Calculated properties

Task: estimate the r²SCAN+rVV10 result for C₉H₁₄AgN₅S₃ in P6₃/m.
Answer: electrons per atom (filled shells, H 1s) 0.6, band centre from the valence band top (filled shells, H 1s) -6.62 eV, electrons per atom (filled shells, S 3p) 4.4 and band centre from the valence band top (filled shells, S 3p) -2.94 eV

Q: What does r²SCAN+U shifted to the HSE06 gap give for MnSO₄F in P1̄?
A: The refractive index at long wavelengths is 1.81, the electronic permittivity is 3.29, the refractive index at 589 nm is 1.90, the birefringence at long wavelengths is 0.161, the birefringence at 589 nm is 0.227 and the Abbe number is 10.

Task: estimate the DFT-r2SCAN result for ZnZr₅ in Cmmm.
Answer: field gradient Vzz (Zn) 2.20 ×10²¹ V/m², field gradient's asymmetry (Zn) 0.30, quadrupole coupling size (Zn) 6.48 MHz and highest NQR line (Zn) 1.91 MHz

Q: What does r²SCAN+rVV10 give for LiNa₂I₃ in Immm?
A: The hole mass (along a) is 1.1 m_e, the hole mass (along b) is 1.6 m_e and the hole mass (along c) is 2.7 m_e.

Task: estimate the DFT-r2SCAN result for AuPdF₆ in P1̄.
Answer: Neel temperature 15 K, mean field temperature 21 K, Curie Weiss temperature 7.3 K, magnon bandwidth 21 meV, fastest magnon speed 5.3 km/s and slowest magnon speed 1.7 km/s

Q: What does r²SCAN+rVV10 shifted to the HSE06 gap give for ScBeCsSe₃ in Cmcm?
A: The calculated onset above band gap is 0.07 eV, the onset of direct absorption at 10 per μm is 3.14 eV, the direct absorption at 589 nm is 0.00 per μm and the efficiency of an ideal solar cell 0.5 μm thick by direct absorption is 10.3 %.

Task: estimate the DFT-r2SCAN result for Rh₂CaSb₂ in C2/m.
Answer: field gradient Vzz (Ca) -2.81 ×10²¹ V/m², field gradient's asymmetry (Ca) 0.44, quadrupole coupling size (Ca) 2.78 MHz, highest NQR line (Ca) 0.583 MHz, field gradient Vzz (Rh) 3.57 ×10²¹ V/m² and field gradient's asymmetry (Rh) 0.34

Q: What does r²SCAN+rVV10 give for Ca₄P₂Te in I4̄2d?
A: The field gradient Vzz (Ca) is 1.11 ×10²¹ V/m², the field gradient's asymmetry (Ca) is 0.77, the quadrupole coupling size (Ca) is 1.09 MHz, the highest NQR line (Ca) is 0.220 MHz, the field gradient Vzz (P) is 2.13 ×10²¹ V/m² and the field gradient's asymmetry (P) is 0.97.